{"compound": "germanium", "system": "Mn on a lattice site (MnGe), q = -2, S = 5/2, near-Td symmetry, experimental lattice parameters", "method": "r2SCAN on HSE06 geometries", "total germanium spin population [electrons]": 0.56, "total manganese spin population [electrons]": 4.44}
{"compound": "quartz-type germanium dioxide", "system": "Y atom occupying a Ge lattice site (YGe), +2 charge state, S = 3/2, symmetry close to C1", "method": "HSE", "remark": "a lower, rearranged state exists; a state with opposed spins is lower; the ground state is unsure", "total germanium spin population [electrons]": -0.03, "total oxygen spin population [electrons]": 3.04, "total yttrium spin population [electrons]": -0.01}
{"compound": "A-type lanthanum oxide", "system": "vacancy-Ge pair (VO–GeLa), S = 1/2 center of charge 0 and roughly Cs symmetry, on the O site coordinated by 4 La at 2.39 Å on average", "method": "DD-PBE0 on HSE06 geometries", "remark": "this charge is never the stable one", "total germanium spin population [electrons]": 0.52, "total lanthanum spin population [electrons]": 0.20, "total oxygen spin population [electrons]": 0.28}
{"compound": "low quartz (silica)", "system": "K-Ge pair (K_i–Ge_Si), 0 charge state, S = 1/2, symmetry close to C1", "method": "r2SCAN on HSE06 geometries", "remark": "this charge is never the stable one", "total germanium spin population [electrons]": 0.49, "total potassium spin population [electrons]": 0.00, "total oxygen spin population [electrons]": 0.49, "total silicon spin population [electrons]": 0.01}